DFT results

Crystal, Space group, Theory, Remark, Enthalpy of mixing ΔH_mix from the R3 end members Sn2MoSiO6 and Ge2MoSiO6 [meV/atom]
SnGeMoSiO6, "R3, no. 146", DFT (LDA), doubtful: it includes the strain energy of another functional's geometry, -2.739